DFT results

| Formula | System | Functional | Remark | Result |
|---|---|---|---|---|
| interstitial H near the interface of amorphous Al2O3 on amorphous InGaZnO4 | 2.2 Å into the amorphous InGaZnO4 from interface 2, bonded to 1 O at charge +1, bonded to 1 In at charge -1 | r²SCAN | one site in one model; one charge is only metastable; the glass itself may hold the carrier; the same calculation in HSE06 missed its lab check | (+1/-1) charge transition level above the a-InGaZnO₄ VBM 2.47 eV |
| C on O's site with added H near the interface of amorphous SiO2 on amorphous InGaZnO4 (model 2) | 1.7 Å into the amorphous SiO2 from interface 1 | TASK | one site in one model; one charge is only metastable; the passivant doesn't stay bonded at the defect; its depth differs with its charge; the same calculation in HSE06 missed its lab check | (+2/+1) charge transition level above the a-InGaZnO₄ VBM -0.09 eV |
| vacant O site near the boundary between non-crystalline HfO₂ and non-crystalline InGaZnO₄ | interface 1, depth 6.3 Å into a-InGaZnO₄, CN(Ga) = 2, CN(In) = 1 | HSE06 | one site in one model; the glass itself may hold the carrier; a nearby site is lower; a lower state of another sort isn't counted; includes a wider rearrangement of the stack; not converged with the cell's size; a lower structure may be missing; this method missed its lab check | (+2/0) charge transition level above the a-InGaZnO₄ VBM 2.40 eV; conduction band minimum of amorphous InGaZnO₄ minus the (+2/0) charge transition level 0.22 eV; (+2/0) charge transition level above the a-HfO₂ VBM 2.17 eV; conduction band minimum of amorphous HfO₂ minus the (+2/0) charge transition level 3.39 eV |